When HI* dissociation to H* and I* on the Si-terminated Mo5Si3(110) surface is calculated with rev-vdW-DF2, the I-H distance in the transition state (breaking bond) is 1.75 Å, the magnitude of the transition state's imaginary frequency (rigid slab) is 365 cm-1, the net Bader charge on the adsorbate in the transition state is 0.01 e and the zero-point correction to the forward barrier is -0.05 eV.